Simulation summary

crystal & system & theory & remark & result \\
\hline
dissociation of adsorbed MoO$_2$ into adsorbed MoO and O on Mo(321) & - & harmonic transition-state theory on optB88-vdW//rev-vdW-DF2 & the same calculation in rev-vdW-DF2 missed its lab check on barriers & log10 of the forward rate constant in s⁻¹ (200 °C) 3.6; log10 of the forward rate constant in s⁻¹ (300 °C) 5.3; log10 of the forward rate constant in s⁻¹ (400 °C) 6.5; log10 of the backward rate constant in s⁻¹ (300 °C, per site at unit coverages) 6.1 \\
the reaction CH3C(N)NC(CH2)CH2O* + O* → CH3C(N)NC(CH2)CHO* + OH* on Cu(111) & - & harmonic transition-state theory on optB88-vdW//rev-vdW-DF2 & the same calculation in rev-vdW-DF2 missed its lab check on barriers & log10 of the forward rate constant in s⁻¹ (200 °C, per site at unit coverages) 2.3; log10 of the forward rate constant in s⁻¹ (300 °C, per site at unit coverages) 4.2; log10 of the forward rate constant in s⁻¹ (400 °C, per site at unit coverages) 5.5; log10 of the backward rate constant in s⁻¹ (300 °C, per site at unit coverages) 2.5 \\
reaction Ti(cyclo[CCHCHCHCH])* → Ti* + cyclo[CCHCHCHCH]* on Si-terminated C49-TiSi2(021) (axes a < c < b) & - & harmonic transition-state theory on optB88-vdW//rev-vdW-DF2 & the same calculation in rev-vdW-DF2 missed its lab check on barriers & log10 of the forward rate constant in s⁻¹ (200 °C) -10.2; log10 of the forward rate constant in s⁻¹ (300 °C) -6.1; log10 of the forward rate constant in s⁻¹ (400 °C) -3.2; log10 of the backward rate constant in s⁻¹ (300 °C, per site at unit coverages) 6.2 \\
release of N,N'-dimethylacetamidinate from adsorbed Al(Me-amd)(C$_2$H$_5$) as Me-amd*, leaving Al(C$_2$H$_5$)*, on Al/Rh-terminated RhAl(110) & Me-amd: N,N'-dimethylacetamidinate & harmonic transition-state theory on r2SCAN+rVV10//rev-vdW-DF2 & the same calculation in rev-vdW-DF2 missed its lab check on barriers & log10 of the forward rate constant in s⁻¹ (200 °C) 9.0; log10 of the forward rate constant in s⁻¹ (300 °C) 9.6; log10 of the forward rate constant in s⁻¹ (400 °C) 10.0; log10 of the backward rate constant in s⁻¹ (300 °C, per site at unit coverages) 10.4 \\
N(CH$_3$)$_3$ transfer from adsorbed AlH(N(CH$_3$)$_3$) to the Al-terminated RuAl(100) surface (leaving adsorbed AlH) & - & harmonic transition-state theory on optB88-vdW//rev-vdW-DF2 & the same calculation in rev-vdW-DF2 missed its lab check on barriers; no saddle was found on the path & log10 of the forward rate constant in s⁻¹ (200 °C) 12.2; log10 of the forward rate constant in s⁻¹ (300 °C) 12.6; log10 of the forward rate constant in s⁻¹ (400 °C) 12.9; log10 of the backward rate constant in s⁻¹ (300 °C, per site at unit coverages) 9.5 \\
the reaction CH2CHCH* → CHCHCH* + H* on Al/Co-terminated CoAl(110) & - & harmonic transition-state theory on rev-vdW-DF2 & this method missed its lab check on barriers & log10 of the forward rate constant in s⁻¹ (200 °C) 9.5; log10 of the forward rate constant in s⁻¹ (300 °C) 10.1; log10 of the forward rate constant in s⁻¹ (400 °C) 10.5; log10 of the backward rate constant in s⁻¹ (300 °C, per site at unit coverages) 7.0 \\
dissociation of adsorbed Ru(CH$_2$CHCHCH$_2$) into adsorbed Ru(CH$_2$CHCCH$_2$) and H on Ru(10$\bar{1}$5) & - & harmonic transition-state theory on optB88-vdW//rev-vdW-DF2 & the same calculation in rev-vdW-DF2 missed its lab check on barriers & log10 of the forward rate constant in s⁻¹ (200 °C) 3.5; log10 of the forward rate constant in s⁻¹ (300 °C) 5.1; log10 of the forward rate constant in s⁻¹ (400 °C) 6.3; log10 of the backward rate constant in s⁻¹ (300 °C, per site at unit coverages) 5.9 \\
dissociation of adsorbed CH$_3$CHOH into adsorbed CH$_2$CHOH and H on W(110) & - & harmonic transition-state theory on RPBE//rev-vdW-DF2 & - & log10 of the forward rate constant in s⁻¹ (200 °C) 8.8; log10 of the forward rate constant in s⁻¹ (300 °C) 9.5; log10 of the forward rate constant in s⁻¹ (400 °C) 10.0; log10 of the backward rate constant in s⁻¹ (300 °C, per site at unit coverages) 4.6 \\